First-principles data

We ran r2SCAN meta-GGA on cubic MgAl2O4 [No. 227] (spinel, (111)[-1-12] shear, all other stress components relaxed) and found that its Al-O bond length (most elongated bond of this type) under a shear strain of 0% is 1.916 Å, its Al-O bond length (most elongated bond of this type) under a shear strain of 1.4% is 1.925 Å, its Al-O bond length (most elongated bond of this type) under a shear strain of 3.5% is 1.938 Å, its Al-O bond length (most elongated bond of this type) under a shear strain of 7% is 1.965 Å, its Al-O bond length (most elongated bond of this type) under a shear strain of 10.5% is 1.996 Å and its Al-O bond length (most elongated bond of this type) under a shear strain of 14% is 2.034 Å.